{"formula": "WFeCs₃O₅", "sg": "Cmc2₁, No. 36", "xc": "r2SCAN+U", "net magnetization [Bohr magnetons per atom]": 0.00}
{"formula": "TiMnCa₂O₆", "sg": "P2₁/c, No. 14", "xc": "r2SCAN+U", "net magnetization [Bohr magnetons per atom]": 0.00}
{"formula": "AuNa₂F₅", "sg": "Immm, No. 71", "xc": "r2SCAN", "net magnetization [Bohr magnetons per atom]": 0.00}
{"formula": "HgLu₂F₈", "sg": "C2/m, No. 12", "xc": "r2SCAN", "net magnetization [Bohr magnetons per atom]": 0.00}
{"formula": "Co2N", "sg": "Pnnm", "xc": "r2SCAN", "net magnetization [Bohr magnetons per atom]": 0.00}
{"formula": "WFeSr₂O₆", "sg": "P4cc, No. 103", "xc": "r2SCAN+U", "net magnetization [Bohr magnetons per atom]": 0.00}
{"formula": "AlFeN₂F₆", "sg": "Ima2, No. 46", "xc": "r2SCAN+U", "net magnetization [Bohr magnetons per atom]": 0.00}
{"formula": "CaCl2·6H2O", "sg": "P321", "xc": "r2SCAN+D3", "net magnetization [Bohr magnetons per atom]": 0.00}
{"formula": "CdRa₂As₂", "sg": "Ibam, No. 72", "xc": "r2SCAN+rVV10", "net magnetization [Bohr magnetons per atom]": 0.00}
{"formula": "ScNa₃Br₆", "sg": "P3̄1c, No. 163", "xc": "PBE", "net magnetization [Bohr magnetons per atom]": 0.00}
{"formula": "TaCuAg₂Se₄", "sg": "P4̄2m, No. 111", "xc": "r2SCAN+rVV10", "net magnetization [Bohr magnetons per atom]": 0.00}
{"formula": "BaPtH6", "sg": "R-3m", "xc": "PBE", "net magnetization [Bohr magnetons per atom]": 0.00}
{"formula": "Nb₇Zr₃C₃", "sg": "P4/mmm, No. 123", "xc": "r2SCAN", "net magnetization [Bohr magnetons per atom]": 0.00}
{"formula": "(C2H5N2S2)(SCN)", "sg": "P1", "xc": "r2SCAN+D4", "net magnetization [Bohr magnetons per atom]": 0.00}
{"formula": "TmRhBi", "sg": "P-62m", "xc": "r2SCAN", "remark": "4f moments left out", "net magnetization [Bohr magnetons per atom]": 0.00}
{"formula": "FeCl₃", "sg": "R3̄c, No. 167", "xc": "r2SCANh", "net magnetization [Bohr magnetons per atom]": 0.00}
{"formula": "YO₃H₃", "sg": "R3c, No. 161", "xc": "PBE", "net magnetization [Bohr magnetons per atom]": 0.00}
{"formula": "Ni₅SrSi₃", "sg": "Cmcm, No. 63", "xc": "r2SCAN", "net magnetization [Bohr magnetons per atom]": 0.00}
{"formula": "BiAuCa₂", "sg": "Cmcm, No. 63", "xc": "PBE", "net magnetization [Bohr magnetons per atom]": 0.00}
{"formula": "Cu₄CaP₂", "sg": "R3̄m, No. 166", "xc": "r2SCAN+rVV10", "net magnetization [Bohr magnetons per atom]": 0.00}
{"formula": "Ti3Ru3AlGe2", "sg": "P-62m", "xc": "r2SCAN", "net magnetization [Bohr magnetons per atom]": 0.00}
{"formula": "BaSiB₂O₆", "sg": "P2₁2₁2₁, No. 19", "xc": "r2SCAN", "net magnetization [Bohr magnetons per atom]": 0.00}
{"formula": "Bi₂YLiK₂", "sg": "P4̄m2, No. 115", "xc": "r2SCAN+rVV10", "net magnetization [Bohr magnetons per atom]": 0.00}
{"formula": "L10 ZnPt", "xc": "PBE", "net magnetization [Bohr magnetons per atom]": 0.00}